Simulation summary

- BaSrLuTaO6 [I-4]: r2SCAN net magnetization 0.00 μ_B/atom
- TiSnSe3 [Pnma]: r2SCAN+rVV10 net magnetization 0.00 μ_B/atom